Calculated properties

gas-phase reaction Ru(EtCp)(dmpd) + Si(OH)(NH2)3 → Ru(OSi(NH2)3)(EtCp) + Hdmpd, second reactant: a molecular model of a silanol on nitride; surface modeled: silicon nitride; Hdmpd: 2,4-dimethyl-1,3-pentadiene, dmpd: 2,4-dimethylpentadienyl | PW6B95-D3(BJ)//ωB97X-D3(BJ) (remark: not checked against measurements; the new group bends back onto the metal, which a surface may not allow) | enthalpy change of the reaction at 298 K 112.0 kJ/mol
free-standing ML 2H-WSe2 containing a same-plane V_SeV_Se divacancy | HSE06 (remark: not checked against measurements) | binding energy Eb (positive if bound) for neutral defects 0.03 eV